According to r2SCAN+rVV10, the reaction Ti-O + CH3OH → Ti-OCH3 + H-O of one molecule with one Ti-O bond in amorphous phase of TiO2 (initial state with the molecule next to one 2.08 Å bond chosen for a low-lying TS, where the attacked Ti has 5 O neighbors and the leaving O has 2 Ti, at 143° to that bond) (remark: a learned potential made the glass) has a distance between the attacked Ti and the leaving O of 2.11 Å, a Ti(attacked)–O(molecule) distance of 2.36 Å, a r(O_mol···H_transferred) of 0.97 Å and a distance d(O–H) between the leaving and transferred atoms of 2.08 Å.